Calculated properties

Co₅Pd (P4/mmm, no. 123) ((110) biaxial strain, ε = +3%) was studied in EAM (force field), where its energy relative to the unstrained cell equals 9.133 meV/atom and its mean in-plane stress, positive in tension equals 3.694 GPa.

Ba₃SrMg₂Si₄O₁₄ (Cm, no. 8) (+1% [010] uniaxial strain) was studied in PBEsol, where its energy relative to the unstrained cell equals 0.517 meV/atom and its uniaxial stress, positive in tension equals 1.222 GPa.

Ir₂Rh₄Al₃Ga₃ (Pmmm, no. 47) (+1.6% [100] uniaxial strain) was studied in HSE12, where its energy relative to the unstrained cell equals 3.101 meV/atom and its uniaxial stress, positive in tension equals 4.254 GPa.

C₂H₁₂F₆N₆Ti (C2/m, no. 12) ((001) biaxial strain, ε = +2.4%) was studied in r2SCAN+rVV10, where its energy relative to the unstrained cell equals 2.528 meV/atom and its mean in-plane stress, positive in tension equals 1.719 GPa.

Within BEEF-vdW, Ga (R3̄m, no. 166) ((0001) biaxial strain, ε = -0.75%) (remark: doubtful) is found to have an energy relative to the unstrained cell of 0.811 meV/atom.

Within SevenNet-l3i5 (machine-learned potential), KLiZnO₂ (C2/m, no. 12) (+3.6% [001] uniaxial strain, lateral dimensions fixed) is found to have an energy relative to the unstrained cell of 5.420 meV/atom and a uniaxial stress, positive in tension of 3.444 GPa.

Within PET-OMat-S (machine-learned potential), KReBr₆ (R3̄, no. 148) ((0001) biaxial strain, ε = -3%) is found to have an energy relative to the unstrained cell of 3.008 meV/atom and a mean in-plane stress, positive in tension of -0.454 GPa.

HfZrS₃ (C2/m, no. 12) (+1.6% [100] uniaxial strain) was studied in PET-MAD-S 1.6 (machine-learned potential), where its energy relative to the unstrained cell equals 1.948 meV/atom and its uniaxial stress, positive in tension equals 1.937 GPa.

Within r2SCAN+rVV10+SOC, Li4UO5 (I4/m) (+0.75% biaxial strain in the (001) plane) is found to have an energy relative to the unstrained cell of 0.581 meV/atom and a mean in-plane stress, positive in tension of 1.247 GPa.

Within PET-MAD-S 1.6 (machine-learned potential), Ti₂CuAl₂ (I4mm, no. 107) ((001) biaxial strain, ε = -2%) is found to have an energy relative to the unstrained cell of 5.651 meV/atom and a mean in-plane stress, positive in tension of -3.228 GPa.

MgHg₃S₄ (R3m, no. 160) ((112̄0) biaxial strain, ε = +3%) was studied in SevenNet-0 (machine-learned potential), where its energy relative to the unstrained cell equals 10.28 meV/atom and its mean in-plane stress, positive in tension equals 2.174 GPa.

C₈H₁₀N₂O₆ (P1, no. 1) (-2.4% [100] uniaxial strain) was studied in PET-MAD-S 1.6+D3(BJ) (machine-learned potential), where its energy relative to the unstrained cell equals 0.306 meV/atom and its uniaxial stress, positive in tension equals -0.387 GPa.

CuInTe₂ (Pmn2₁, no. 31) ((001) in-plane biaxial strain of +3%, no out-of-plane cell relaxation) was studied in PET-OMAD-S (machine-learned potential), where its energy relative to the unstrained cell equals 15.23 meV/atom and its mean in-plane stress, positive in tension equals 2.572 GPa.

Within PET-OMat-S (machine-learned potential), PtPd₃Ni₂Si₃ (Amm2, no. 38) ((001) in-plane biaxial strain of +1.5%, no out-of-plane cell relaxation) is found to have an energy relative to the unstrained cell of 6.786 meV/atom and a mean in-plane stress, positive in tension of 5.214 GPa.

Nb₂Ru₃Sn₂ (R3m, no. 160) (shear strain of +2.25% between the [11̄00] and [112̄0] directions) was studied in PET-OMAD-S (machine-learned potential), where its energy relative to the unstrained cell equals 2.222 meV/atom and its shear stress equals 1.814 GPa.

CoPt₃Ni₄ (Imm2, no. 44) ((100) biaxial strain, ε = +2%) was studied in PET-OMat-S (machine-learned potential), where its energy relative to the unstrained cell equals 7.223 meV/atom and its mean in-plane stress, positive in tension equals 4.312 GPa.